Computed values

PBEsol run on matlockite-type BaFCl [P4/nmm] finished: lowest optical phonon at the zone centre (negative if imaginary) = 80.23 cm⁻¹, mean electronic relative permittivity = 3.055, long-wavelength refractive index (mean over directions) = 1.748, birefringence (extraordinary less ordinary index) = -0.013 [experimental value: refractive index = 1.64 (tetragonal, at 589 nm)]